DFT results

1. InP, Si at the In position paired with Be at the In position: hybrid DFT (HSE06) pair binding energy ((Be(In)-Si(In))⁰ from Be(In)¹⁻ + Si(In)¹⁺, positive if bound) 0.21 eV
2. cubic In2O3, interstitial O paired with Si at the In position: PBE0 pair binding energy ((Si(In)-O(i))³⁺ from Si(In)¹⁺ + O(i)²⁺, positive if bound) 0.26 eV, pair binding energy ((Si(In)-O(i))²⁺ from Si(In)¹⁺ + O(i)¹⁺, positive if bound) 0.57 eV, pair binding energy ((Si(In)-O(i))¹⁺ from Si(In)¹⁺ + O(i)⁰, positive if bound) 0.95 eV, pair binding energy ((Si(In)-O(i))¹⁻ from Si(In)¹⁺ + O(i)²⁻, positive if bound) 1.43 eV